First-principles data

At the r2SCAN level, rhombohedral NiFe$_3$La$_2$ [R$\bar{3}$m, no. 166] shows a mean Bader charge (La) of 1.00 e, a mean Bader charge (Fe) of -0.39 e and a mean Bader charge (Ni) of -0.83 e.